Simulation summary

compound & space group & case & functional & remark & V/N [A^3/atom] \\
\hline
Mo$_3$Ti & Fm$\bar{3}$m, cubic & (111) biaxial strain, ε = +1% & EAM (force field) & - & 16.2 \\
Pd$_2$Co & Immm, orthorhombic & ferromagnetic alignment & GGA-PBEsol & - & 13.4 \\
AlHg$_2$CsTe$_4$ & I222, orthorhombic & - & PBEsol+D3(BJ) & doubtful: it relaxed to a cell whose proportions differ from the given one's by over 8% & 33.4 \\
In$_4$Ga$_3$As$_4$Sb$_3$ & R3m, rhombohedral & (0001) biaxial strain, ε = +2% & SOGGA11 & - & 29.7 \\
Mn4Al & I4/m & - & GGA-PBEsol & - & 10.8 \\
AlNiMoTa & F$\bar{4}$3m, cubic & - & rMS-RPBEl & - & 14.7 \\
PbPt$_7$ & Fm$\bar{3}$m, cubic & (110) biaxial strain, ε = +1% & EAM (force field) & - & 16.7 \\
Ga$_2$In$_2$SSe$_3$ & Pm, monoclinic & - & r2SCAN+D3(BJ) & - & 26.2 \\